First-principles data

Task: estimate the DFT (r2SCAN) result for Pr2SnS5 (Pbam, No. 55) (T/K = 600).
Answer: cubic-to-harmonic force ratio in percent at classical thermal displacements 24, 100 × τ_4ph⁻¹/τ_total⁻¹ for heat-carrying modes 26 and percent of lattice heat conduction due to interband phonon tunneling 25

Task: estimate the DFT (r2SCAN) result for HfB2O5 (P21/c) (at 600 K).
Answer: cubic-to-harmonic force ratio in percent at classical thermal displacements 14, 100 × τ_4ph⁻¹/τ_total⁻¹ for heat-carrying modes 5 and percent of lattice heat conduction due to interband phonon tunneling 14

Q: What does DFT (r2SCAN) give for TlSrVO4 (P212121, No. 19) (T/K = 300)?
A: The cubic-to-harmonic force ratio in percent at classical thermal displacements is 15, the 100 × τ_4ph⁻¹/τ_total⁻¹ for heat-carrying modes is 13 and the percent of lattice heat conduction due to interband phonon tunneling is 35.

Task: estimate the r²SCAN+rVV10 result for Al2Se2S (C2/m, No. 12) (T/K = 600).
Answer: cubic-to-harmonic force ratio in percent at classical thermal displacements 24, 100 × τ_4ph⁻¹/τ_total⁻¹ for heat-carrying modes 12 and percent of lattice heat conduction due to interband phonon tunneling 11

Task: estimate the DFT (r2SCAN) result for Ba3Lu4O9 (R3, No. 146) (T/K = 300).
Answer: cubic-to-harmonic force ratio in percent at classical thermal displacements 15, 100 × τ_4ph⁻¹/τ_total⁻¹ for heat-carrying modes 10 and percent of lattice heat conduction due to interband phonon tunneling 31

Task: estimate the r²SCAN+rVV10 result for strontium phosphide (I-42d, No. 122) (T/K = 300).
Answer: cubic-to-harmonic force ratio in percent at classical thermal displacements 17, 100 × τ_4ph⁻¹/τ_total⁻¹ for heat-carrying modes 6 and percent of lattice heat conduction due to interband phonon tunneling 22

Task: estimate the DFT (r2SCAN) result for CaBe(PO4)F (P21/c) (at 300 K).
Answer: cubic-to-harmonic force ratio in percent at classical thermal displacements 13, 100 × τ_4ph⁻¹/τ_total⁻¹ for heat-carrying modes 9 and percent of lattice heat conduction due to interband phonon tunneling 13

Task: estimate the DFT (r2SCAN) result for scheelite SrWO4 (I41/a) (at 300 K).
Answer: cubic-to-harmonic force ratio in percent at classical thermal displacements 14, 100 × τ_4ph⁻¹/τ_total⁻¹ for heat-carrying modes 6 and percent of lattice heat conduction due to interband phonon tunneling 8